We ran transition-state theory on HSE06-D3(BJ)//r2SCAN+rVV10 on Mo(CO)6 adsorbed on 2×1 reconstruction of Si(100) with one NH$_2$ and one H coadsorbed on each dimer and NH$_2$ at the same end of every dimer in a row (lateral cell area: 1.18 nm²) (remark: not checked against measurements) and found that its log10[k$_{des}$,mol (s⁻¹)] at 150 °C is 11.1, its log10[k$_{des}$,mol (s⁻¹)] at 250 °C is 12.3 and its log10[k$_{des}$,mol (s⁻¹)] at 350 °C is 13.0.
When the reaction MoCl5 → MoCl4* + Cl* at a full inhibitor layer of pyridine (bound by pyridine → C5H4N* + ½ H2; 5.2 per nm²) on uncovered cubic TaN(100) in a distorted form (lateral cell area: 1.54 nm²) is calculated with r2SCAN+rVV10 (remark: not checked against measurements; from a constrained structure, not a true saddle; its electronic state is in doubt; the ideal slab's distortion is peculiar to this cell; the reference layer relaxed to a lower form), the E$_{TS}$ − E(separated reactants) is -1.34 eV and the shift of the transition-state energy by the inhibitor, inhibited less uninhibited surface, each at its best site is 6.05 eV.
We ran r2SCAN+rVV10 on the reaction Ru(EtCp)2 → C14H17Ru* + H* (by C-H scission, on the surface's metal atoms; Ru(EtCp)2 = bis(ethylcyclopentadienyl)ruthenium) on (110) face of molybdenum with a half monolayer of atomic oxygen adsorbed in threefold hollow positions (2×1 periodicity) (lateral cell area: 1.12 nm²) (remark: this method missed its lab check on barriers) and found that its activation barrier from the adsorbed state is 0.71 eV and its E$_{TS}$ − E(separated reactants) is -0.43 eV.
We ran transition-state theory on HSE06-D3(BJ)//r2SCAN+rVV10 on the reaction C6H5FN* + H* → FC6H4NH2 at a full inhibitor layer of FC6H4NH2 (bound by FC6H4NH2 + OH* → C6H5NF* + H2O; 3.3 per nm²) on amorphous HfO2 with 6.7 OH per nm² (1.19 nm² cell) (remark: r2SCAN+rVV10 missed its lab check on layers' densities and losses; one patch of a glass that a learned potential made; with estimated vibrations) and found that its log₁₀ of the net reaction rate per surface site (s⁻¹) at 150 °C, side reactions ignored is -2.1, its log₁₀ of the net reaction rate per surface site (s⁻¹) at 250 °C, side reactions ignored is 1.7, its log₁₀ of the net reaction rate per surface site (s⁻¹) at 350 °C, side reactions ignored is 4.1 and its log₁₀ of the net reaction rate per surface site (s⁻¹) at 450 °C, side reactions ignored is 5.5.
When bis(N,N'-diisopropylacetamidinato)cobalt adsorbed on amorphous SiO2 with 4.1 OH per nm² (1.45 nm² cell, gas at 10 Pa) is calculated with transition-state theory on rev-vdW-DF2//r2SCAN+rVV10 (remark: not checked against measurements; one patch of a glass that a learned potential made; the slab has a lower form), the log10 θ$_{eq}$ of the intact molecule at 250 °C, neglecting reactions is -4.9.
We ran optB88-vdW//r2SCAN+rVV10 on the reaction Ru(tmm)(CO)3 → RuC7H6O3* (in which the surface's O-H bond parts; Ru(tmm)(CO)3 = tricarbonyl(trimethylenemethane)ruthenium) at a full inhibitor layer of aniline (bound by aniline + OH* → C6H6N* + H2O; 3.3 per nm²), less one molecule per cell, on hydroxylated hexagonal La2O3(0001), with 10.0 OH per nm² (1.20 nm² cell) (remark: not checked against measurements; the slab has a lower form; the surface has many forms, and lower ones may exist) and found that its E$_{TS}$ − E(separated reactants) is -0.02 eV, its activation barrier from the adsorbed state is 0.95 eV and its shift of the transition-state energy by the inhibitor, inhibited less uninhibited surface, each at its best site is 0.20 eV.
We ran transition-state theory on optB88-vdW//r2SCAN+rVV10 on the reaction HfI4 → HfI3* + I* at a full inhibitor layer of butylphosphonic acid (bound by BuPO3H2 → PC4H10O3* + ½ H2; 5.4 per nm²), less one molecule per cell, on clean Cu(111) surface (surface cell area 1.48 nm², p = 10 Pa) (remark: not checked against measurements; a lower path may exist; from a constrained structure, not a true saddle; the inhibitors move aside, over an unknown barrier; the reference layer relaxed to a lower form; the top may be a constrained point on the way into the layer; with estimated vibrations) and found that its log10 of the surface reaction rate constant relative to the adsorbed state, k in s⁻¹, T = 250 °C is -11.5.
When tetrakis(tert-butoxo)hafnium adsorbed on 4H-SiC(0001), with one OH on each top Si atom (1.80 nm² cell, gas at 10 Pa) is calculated with transition-state theory on r2SCAN+rVV10 (remark: not checked against measurements; on the hexagonally stacked one of this polytype's two terraces), the log10 θ$_{eq}$ of the intact molecule at 250 °C, neglecting reactions is -7.9.
When the reaction [C9H21NO3Si]H* + HfCl4 → [C9H21NO3Si]HfCl3* + HCl at a full inhibitor layer of (3-aminopropyl)triethoxysilane (bound by APTES → SiC9H22NO3* + H*; 1.7 per nm²), less one molecule per cell, on NH$_2$/NH-terminated amorphous Si$_3$N$_4$ (4.3 NH$_2$/nm², 4.3 NH/nm²) (surface cell area 1.16 nm², p = 10 Pa) is calculated with transition-state theory on ωB97M-V//r2SCAN+rVV10 (remark: not checked against measurements; its edge-sharing tetrahedra may be unusually reactive; no saddle was found; one patch of a glass that a learned potential made; the products lie above the transition state; the slab has a lower form; with estimated vibrations), the log₁₀ of the net reaction rate per surface site (s⁻¹) at 150 °C, side reactions ignored is -9.3, the log₁₀ of the net reaction rate per surface site (s⁻¹) at 250 °C, side reactions ignored is -4.3 and the log₁₀ of the net reaction rate per surface site (s⁻¹) at 350 °C, side reactions ignored is -1.0.
When MoCl5 adsorbed on a full inhibitor layer of aniline (bound by aniline → C6H6N* + ½ H2; 3.5 per nm²), less one molecule per cell, on (110) face of tungsten with a half monolayer of atomic oxygen adsorbed in threefold hollow positions (2×1 periodicity) (surface cell area 1.70 nm², p = 10 Pa) is calculated with transition-state theory on r2SCAN+rVV10 (remark: not checked against measurements; with estimated vibrations), the log10 θ$_{eq}$ of the intact molecule at 400 °C, neglecting reactions is 0.0.
We ran transition-state theory on r2SCAN+rVV10 on the reaction MoO2Cl2 → MoOCl2* + O* at a full inhibitor layer of aniline (bound by aniline → C6H6N* + ½ H2; 4.3 per nm²) on bare NiAl(110) (0.92 nm² cell, gas at 10 Pa) (remark: not checked against measurements; from a constrained structure, not a true saddle; the inhibitors move aside, over an unknown barrier; the top may be a constrained point on the way into the layer; with estimated vibrations) and found that its Arrhenius activation energy referenced to the adsorbed state at 400 °C is 1.12 eV, its base-10 logarithm of the Arrhenius A factor for reaction from the adsorbed precursor state in s⁻¹ at 400 °C is 12.2, its log10 of the surface reaction rate constant relative to the adsorbed state, k in s⁻¹, T = 400 °C is 3.8, its log10 of the reverse rate constant in s⁻¹ at 400 °C is -4.4 and its log10 of the reactive sticking probability at 400 °C is -10.9.
We ran RPBE//r2SCAN+rVV10 on the reaction Ru(EtCp)2 → C14H17Ru* + H* (by C-H scission; Ru(EtCp)2 = bis(ethylcyclopentadienyl)ruthenium) on bare TiC(100) (1.21 nm² cell) (remark: r2SCAN+rVV10 missed its lab check on barriers; crowded by its periodic images) and found that its activation barrier from the adsorbed state is 1.50 eV and its E$_{TS}$ − E(separated reactants) is 2.01 eV.
We ran transition-state theory on rev-vdW-DF2//r2SCAN+rVV10 on the reaction WOCl4 → WOCl3* + Cl* at a full inhibitor layer of aniline (bound by aniline + OH* → C6H6N* + H2O; 4.5 per nm²), less one molecule per cell, on amorphous Al$_2$O$_3$ with 7.2×10¹⁴ OH/cm² (surface cell area 1.11 nm², p = 10 Pa) (remark: not checked against measurements; from a constrained structure, not a true saddle; one patch of a glass that a learned potential made; the slab has a lower form; with estimated vibrations) and found that its log10 of the surface reaction rate constant relative to the adsorbed state, k in s⁻¹, T = 400 °C is -4.3.
When the reaction NiCp2 → C10H9Ni* + H* (by C-H scission; NiCp2 = bis(cyclopentadienyl)nickel) at a full inhibitor layer of (dimethylamino)trimethylsilane (bound by SiMe3(NMe2) → SiC5H14N* + ½ H2; 1.9 per nm²) on bare Ru(0001) (1.57 nm² cell) is calculated with rev-vdW-DF2//r2SCAN+rVV10 (remark: not checked against measurements; the inhibitors move aside, over an unknown barrier), the E(adsorbed products) − E(separated reactants) is -0.85 eV.
We ran RPBE//r2SCAN+rVV10 on the reaction MoOCl4 → MoOCl3* + Cl* on clean Rh(111) surface (lateral cell area: 0.99 nm²) (remark: not checked against measurements; its electronic state is in doubt; r2SCAN+rVV10's magnetism here may be an artefact) and found that its E(adsorbed products) − E(separated reactants) is -1.63 eV.
When the reaction Co(CO)3(NO) → O* + C3CoNO3* on clean (100)-oriented TiN surface (lateral cell area: 1.16 nm²) is calculated with RPBE//r2SCAN+rVV10 (remark: r2SCAN+rVV10 missed its lab check on barriers; its electronic state is in doubt; other bonds change too; the adsorbed molecule has a nearly broken bond), the activation barrier from the adsorbed state is 0.55 eV.
We ran transition-state theory on optB88-vdW//r2SCAN+rVV10 on the reaction Mo(PhEt)* + H2 → Mo(H2)* + PhEt on amorphous WO3 with 4.1 OH per nm² (a model of tungsten's native oxide), carrying the product of Mo(PhEt)2 → Mo(PhEt)* + PhEt (surface cell area 1.46 nm², p = 10 Pa) (remark: not checked against measurements; a lower path may exist; from a constrained structure, not a true saddle; one patch of a glass that a learned potential made; the precursor's own reaction is doubtful; with estimated vibrations) and found that its Arrhenius activation energy referenced to the adsorbed state at 250 °C is 1.11 eV, its log10 of the surface reaction rate constant relative to the adsorbed state, k in s⁻¹, T = 250 °C is 1.5 and its log10 of the reactive sticking probability at 250 °C is -11.2.
When the reaction Ge-H* + SiCl4 → Ge-Cl* + SiHCl3 on hydrogen-passivated Si$_{0.5}$Ge$_{0.5}$(100)-(2×1) surface with a single H on every dimer atom (lateral cell area: 1.22 nm²) is calculated with rev-vdW-DF2//r2SCAN+rVV10 (remark: r2SCAN+rVV10 missed its lab check on barriers; one random arrangement of the alloy), the activation barrier from the adsorbed state is 1.36 eV and the E$_{TS}$ − E(separated reactants) is 1.06 eV.
We ran transition-state theory on r2SCAN+rVV10 on the reaction Ru(tmm)(CO)3 → C7H5O3Ru* + H* (by C-H scission; Ru(tmm)(CO)3 = tricarbonyl(trimethylenemethane)ruthenium) on clean tungsten-terminated WC(0001) (surface cell area 0.88 nm², p = 10 Pa) (remark: this method missed its lab check on sticking probabilities; with estimated vibrations) and found that its log10 of the reverse rate constant in s⁻¹ at 250 °C is 2.5 and its log10 of the reactive sticking probability at 250 °C is 0.0.
When the reaction CoCp(CO)2 → Co(CO)2* + C5H5* (CoCp(CO)2 = dicarbonyl(cyclopentadienyl)cobalt) on bare Co(0001) (0.84 nm² cell, gas at 10 Pa) is calculated with transition-state theory on optB88-vdW//r2SCAN+rVV10 (remark: r2SCAN+rVV10 missed its lab check on sticking probabilities; a higher saddle may lie on the way; a lower path may exist; a structure isn't fully relaxed; an unconfirmed saddle; other bonds change too; the product can fall back, so it assumes a further step that takes 1 s; with estimated vibrations), the log₁₀ of the net reaction rate per surface site (s⁻¹) at 150 °C, side reactions ignored is 0.9, the log₁₀ of the net reaction rate per surface site (s⁻¹) at 250 °C, side reactions ignored is 0.8, the log₁₀ of the net reaction rate per surface site (s⁻¹) at 350 °C, side reactions ignored is 0.8 and the log₁₀ of the net reaction rate per surface site (s⁻¹) at 450 °C, side reactions ignored is 0.8.
We ran r2SCAN+rVV10 on HfCl4 adsorbed on a full inhibitor layer of butanethiol (bound by BuSH → C4H9S* + H*; 3.6 per nm²) on clean CoSi$_2$(111) terminated by a Si-Co-Si trilayer (lateral cell area: 1.10 nm²) and found that its d$_{min}$(Hf_molecule–H_inhibitor) is 3.26 Å, its height of the precursor Hf atom above the topmost heavy atom of the undisturbed layer is 1.1 Å and its net charge of the adsorbed molecule by Bader charge analysis is 0.01 e.
When the reaction Ru(acac)2(CO)2 → Ru(acac)2(CO)* + CO* (Ru(acac)2(CO)2 = bis(acetylacetonato)dicarbonylruthenium) on clean Pt(111) surface (lateral cell area: 1.67 nm²) is calculated with r2SCAN+rVV10 (remark: this method missed its lab check on barriers; the adsorbed molecule has a nearly broken bond), the activation barrier from the adsorbed state is 0.83 eV.
We ran transition-state theory on r2SCAN+rVV10 on the reaction [C4H12NSi]* + Ru(tmm)(CO)3 → [C4H12NSi]Ru(tmm)(CO)2* + CO (Ru(tmm)(CO)3 = tricarbonyl(trimethylenemethane)ruthenium) at a full inhibitor layer of bis(dimethylamino)dimethylsilane (bound by SiMe2(NMe2)2 + H* → SiC4H12N* + C2H7N; 2.0 per nm²), less one molecule per cell, on native oxide of molybdenum, modeled as amorphous MoO$_3$ with 4.1 OH per nm² (surface cell area 1.46 nm², p = 10 Pa) (remark: not checked against measurements; from a constrained structure, not a true saddle; its electronic state is in doubt; one patch of a glass that a learned potential made; with estimated vibrations) and found that its log₁₀ of the net reaction rate per surface site (s⁻¹) at 150 °C, side reactions ignored is -11.3, its log₁₀ of the net reaction rate per surface site (s⁻¹) at 250 °C, side reactions ignored is -9.4 and its log₁₀ of the net reaction rate per surface site (s⁻¹) at 350 °C, side reactions ignored is -8.1.
When the reaction Ru(C5H5)(CO)2* + H2 → RuH(CO)2* + CpH on a-TiO$_2$ with 4.1 OH nm⁻², bearing O-Ru(C$_5$H$_5$)(CO)$_2$* from O-H* + CpRu(CO)2Et → O-Ru(C$_5$H$_5$)(CO)$_2$* + C$_2$H$_6$ (lateral cell area: 1.46 nm²) is calculated with optB88-vdW//r2SCAN+rVV10 (remark: not checked against measurements; one patch of a glass that a learned potential made), the activation barrier from the adsorbed state is 2.32 eV, the E$_{TS}$ − E(separated reactants) is 2.20 eV, the E(adsorbed products) − E(separated reactants) is 0.59 eV, the reaction energy from the separated reactants to the separated products is 2.60 eV and the ΔE$_{des}$ (gaseous product) is 2.01 eV.